DFT results

Ti$_2$SnSe$_6$ (P-31m, no. 162), under an applied pressure of 0.5 GPa | HLE17 | density of states within about 0.2 eV of the Fermi level 0.242 states/eV per atom
AuCd-type MoPt | MS0 | density of states within about 0.2 eV of the Fermi level 0.603 states/eV per atom | mean Fermi velocity 4.190 10⁵ m/s
VZn (P4/nmm, no. 129) | mBEEF (remark: doubtful) | density of states within about 0.2 eV of the Fermi level 0.697 states/eV per atom | mean Fermi velocity 3.009 10⁵ m/s
LiCuN (Pmn2$_1$, no. 31) | DFT-r2SCAN | density of states within about 0.2 eV of the Fermi level 0.436 states/eV per atom
TaIr (Cmcm) | DFT-r2SCAN | density of states within about 0.2 eV of the Fermi level 0.539 states/eV per atom | mean Fermi velocity 3.797 10⁵ m/s | shear modulus (Hill average) 103.5 GPa | Young's modulus (Hill average) 275.9 GPa | Poisson's ratio (Hill average) 0.332 | longitudinal speed of sound in a polycrystal 4.671 km/s
TiNb$_2$Si$_3$Ge$_3$ (C2, no. 5) | rev-vdW-DF2 | density of states within about 0.2 eV of the Fermi level 0.275 states/eV per atom
NiMo8 (I4/mmm) | DFT-PBEsol | density of states within about 0.2 eV of the Fermi level 1.093 states/eV per atom | shear modulus (Hill average) 87.27 GPa | Young's modulus (Hill average) 236.1 GPa | elastic constant C11 374.6 GPa | elastic constant C12 213.0 GPa | elastic constant C13 204.3 GPa
diiron silicide (Fe$_2$Si) (P-62m, no. 189), under an applied pressure of 6 GPa | PBEsol+SOC | density of states within about 0.2 eV of the Fermi level 0.875 states/eV per atom | largest spin moment on one atom 1.831 μB | largest orbital moment on one atom, in size 0.055 μB
TiV$_5$Cr$_2$ (I4/mmm, no. 139) | DFT-HSE06 (remark: doubtful: a missing or small moment may come from starting with too little spin, or none) | density of states within about 0.2 eV of the Fermi level 1.086 states/eV per atom
TiSSe (Cm, no. 8), lattice parameters set to VSSe values | optB88-vdW | density of states within about 0.2 eV of the Fermi level 0.300 states/eV per atom
Ag2SnSbS4 (P2/m) | DFT-PBEsol | density of states within about 0.2 eV of the Fermi level 0.207 states/eV per atom
HfCoGa$_2$ (Cmcm, no. 63), biaxially strained by +2% in the (100) plane, cell otherwise fixed | N12 | density of states within about 0.2 eV of the Fermi level 0.468 states/eV per atom
MnPt7 (Cmmm), +1.5% biaxial strain in the (001) plane | WC | density of states within about 0.2 eV of the Fermi level 1.201 states/eV per atom | spin polarisation near the Fermi level 21.41 % | largest spin moment on one atom 3.656 μB
MnV2B4 (Immm), on the lattice of MnFe2B4 | DFT-PBEsol | density of states within about 0.2 eV of the Fermi level 0.387 states/eV per atom | spin polarisation near the Fermi level 4.29 % | largest spin moment on one atom 1.287 μB | magnetocrystalline anisotropy (positive for an easy axis) 0.007 meV/atom | magnetocrystalline anisotropy per volume (positive for an easy axis) 0.159 MJ/m³ | orbital moment of the most magnetic element -0.014 μB
Hf$_2$Ti$_2$IrCu (P4/mmm, no. 123), -1.2% (001) biaxial strain | TM | density of states within about 0.2 eV of the Fermi level 0.472 states/eV per atom
Nb5Mo3 (P4/mmm), -0.8% uniaxial strain along [001] | DFT-PBEsol | density of states within about 0.2 eV of the Fermi level 0.774 states/eV per atom | energy relative to the unstrained cell 1.065 meV/atom | uniaxial stress, positive in tension -2.347 GPa
NbZrW$_2$C$_4$ (P2/m, no. 10) | DFT-PBEsol | density of states within about 0.2 eV of the Fermi level 0.349 states/eV per atom | shear modulus (Hill average) 214.5 GPa | Young's modulus (Hill average) 529.7 GPa | Poisson's ratio (Hill average) 0.235 | longitudinal speed of sound in a polycrystal 7.367 km/s | transverse speed of sound in a polycrystal 4.337 km/s
Nb$_3$In (Pm-3n, no. 223), under uniaxial strain of -0.75% in the [110] direction | DFT-PBEsol | density of states within about 0.2 eV of the Fermi level 1.493 states/eV per atom | energy relative to the unstrained cell -1.059 meV/atom | uniaxial stress, positive in tension 0.971 GPa
TiZr$_3$Co$_4$ (Pmmm, no. 47) | DFT-r2SCAN | density of states within about 0.2 eV of the Fermi level 1.063 states/eV per atom
TiNb$_2$ (Cmcm, no. 63) | r2SCAN+SOC | density of states within about 0.2 eV of the Fermi level 1.398 states/eV per atom
Fe$_4$GaGe$_3$ (R3, no. 146) | DFT-r2SCAN | density of states within about 0.2 eV of the Fermi level 0.618 states/eV per atom | spin polarisation near the Fermi level -42.80 % | largest spin moment on one atom 1.934 μB
MoRuCo (Amm2, no. 38), +1% (001) biaxial strain | MGGAC | density of states within about 0.2 eV of the Fermi level 0.948 states/eV per atom
RuNi2Si4 (R-3m) | DFT (LDA) | density of states within about 0.2 eV of the Fermi level 0.454 states/eV per atom
Ba$_3$Mg$_4$La (P4/mmm, no. 123) | DFT-r2SCAN | density of states within about 0.2 eV of the Fermi level 0.834 states/eV per atom
NaMg$_5$ (P6/mmm, no. 191) | DFT-PBEsol | density of states within about 0.2 eV of the Fermi level 0.403 states/eV per atom | shear modulus (Hill average) 18.15 GPa | Young's modulus (Hill average) 44.28 GPa | elastic constant C11 46.20 GPa | elastic constant C12 13.96 GPa | elastic constant C13 13.93 GPa
LaFeSi (P4/nmm, no. 129), +3% (100) biaxial strain | r2SCAN+SOC | density of states within about 0.2 eV of the Fermi level 0.919 states/eV per atom | energy relative to the unstrained cell 12.32 meV/atom | mean in-plane stress, positive in tension 3.054 GPa
Pb2SeS (P-4m2), on the lattice of Hg2SeS | DFT-PBEsol | density of states within about 0.2 eV of the Fermi level 0.275 states/eV per atom | mean Fermi velocity 4.756 10⁵ m/s
Fe$_5$Pt$_4$Ni (P4/mmm, no. 123), +1.5% [001] uniaxial strain, lateral dimensions fixed | DFT-r2SCAN | density of states within about 0.2 eV of the Fermi level 0.656 states/eV per atom | spin polarisation near the Fermi level -57.74 % | largest spin moment on one atom 3.277 μB | uniaxial stress, positive in tension 4.469 GPa
Ta6FeSb2 (P-62m) | DFT-HSE06 | density of states within about 0.2 eV of the Fermi level 0.433 states/eV per atom
W2Ru (P-3m1), on the lattice of V2Ru | rVV10 | density of states within about 0.2 eV of the Fermi level 0.913 states/eV per atom
TiPtS3Te (P3m1) | r2SCAN+rVV10 | density of states within about 0.2 eV of the Fermi level 0.359 states/eV per atom
TaPd (P4/nmm, no. 129) | WC | density of states within about 0.2 eV of the Fermi level 0.573 states/eV per atom | mean Fermi velocity 4.636 10⁵ m/s